Within vdW-DF-cx, ZrTe2 (Cmc21, No. 36) is found to have a calculated bandgap energy of 0.00 eV.
Within DFT (r2SCAN), the (10-10) face of Cu2CaSi (P63/mmc, No. 194) (3.5 Å slab) is found to have a work function of 3.31 eV.